RPBE//r2SCAN+rVV10 run on bare InAs(110) surface, reaction WF6 → WF5* + F* (dissociative adsorption), surface cell area 1.57 nm² (remark: not checked against measurements) finished: precursor-state adsorption energy before reaction (negative = bound) = 0.50 eV, reaction energy ΔE, separated reactants → product = 0.68 eV
HSE06 on r2SCAN geometries run on amorphous indium zinc oxide with an atomic In:Zn ratio of 1:1, O atom (neighbours Zn at 1.87 Å (which has 3 O), Zn at 1.94 Å (4 O), Zn at 2.03 Å (4 O), Zn at 2.14 Å (4 O); 2.28 Å from the defect) at an O vacancy (charge +2; the missing O was bonded to 1 In and 2 Zn; nearest metals Zn at 2.1 Å, Zn at 2.1 Å, In at 2.5 Å, In at 3.4 Å and Zn at 3.5 Å) (remark: such values missed their lab check; a learned potential made the glass) finished: electric quadrupole coupling constant C_Q of the O-17 nucleus = 4.61 MHz, η_Q = 0.58
r2SCAN on r2SCAN+rVV10 geometries run on silicon-rich hydrogenated amorphous silicon nitride (SiN:H) with 13% H (modelled as Si52N56H16), reaction Si-Si + HCl → Si-Cl + H-Si of one molecule with one Si-Si bond, mean over 3 typical bonds (remark: barely checked against measurements; the glass is a bond-switching model; probably about 0.2 eV too low, to judge by coupled cluster on molecules; many such bonds gave no path; at some sites the attacked bond doesn't fully break) finished: E_TS (vs. free gas + empty glass) = 2.86 eV, activation energy E_a from the lowest-energy pre-reaction state at the bond = 0.64 eV
r2SCAN+rVV10 run on silylated SiO2 (α-cristobalite, (101) face) with 2.4 –OSi(CH₃)₃ and 2.4 residual OH per nm², Cl atom (bonded to Ga; one of 3 alike) of intact adsorbed GaCl3, θ = 0.61 nm⁻² (remark: one of several forms of this termination) finished: d_Cl-Ga = 2.14 Å, z coordinate relative to the highest non-hydrogen atom of the slab without adsorbate = -0.5 Å
DD-PBE0 on HSE06 geometries run on α-Al2O3 (R-3c), C on O's site next to F on O's site, charge 0, spin 1/2, about C1 symmetry, nucleus: Al with 4 O at 1.82 to 2.08 Å and 1 C at 1.97 Å, 1.97 Å from the atom with the most spin (remark: the isotropic part lacks core polarization) finished: a_iso(²⁷Al) = 71.2 MHz, b(²⁷Al) = (A_∥ − A_iso)/2 = 9.00 MHz
rev-vdW-DF2 with HSE06 band edges run on ordered Ga0.875Al0.125As (F-43m), Y-on-Al substitution, ordered alloy, chemical potentials referenced to the elemental phases (remark: not checked against measurements) finished: formation energy with the Fermi level at midgap = 0.30 eV, stable charge state q at midgap E_F = 0.00 e
RPBE//r2SCAN+rVV10 run on F-covered ZrN(100) at a coverage of 7.2 F atoms/nm², starting from the clean surface, reaction 1/2 F2(g) → F(surface), surface unit cell of 0.84 nm² (remark: not checked against measurements) finished: average reaction energy from zero to this coverage = -4.44 eV, ΔE_r averaged over the coverage interval starting at 4.8 nm⁻² and ending at this coverage = -4.08 eV
r2SCAN ΔSCF on r2SCAN+rVV10 geometries run on Ge(100)-(2×1), with one OH and one H on each dimer, and every OH on the same side of the row, Ta atom (in C8H24N4Ta; bonded to 4 N, and to O of the surface) of the adsorbed product of the step O-H* + Ta(NMe2)5 → O-Ta(NMe2)4* + HNMe2, coverage 0.78 per nm² (remark: its lab check passed, but had no case like this; its calibration, in a metal, may not carry over; the product may have lower forms; less sure for a transition metal in a compound) finished: E_B(Ta 4f7/2) (adsorbate-free surface E_vac = 0, calibrated to one experimental line) = 29.18 eV